Computed values

Within rev-vdW-DF2, FeNiAsCl in Pmm2 (remark: not the ground state) is found to have a DOS within ~0.2 eV of E$_{F}$ of 0.973 states/eV per atom, a Fermi velocity averaged over the Fermi surface of 1.617 10⁵ m/s, a near-E$_{F}$ spin polarization of -40.12 % and a largest atomic spin magnetic moment of 2.428 Bohr magnetons.